- gaseous AlMe2(NHtBu), name: (tert-butylamido)dimethylaluminium: binary-encounter-Bethe (BEB) theory on Hartree-Fock orbitals with an ωB97M-V threshold (remark: not checked against measurements) total electron ionization (EI) cross-section maximum 21.8 Å², electron energy at which the ionization cross section peaks 73 eV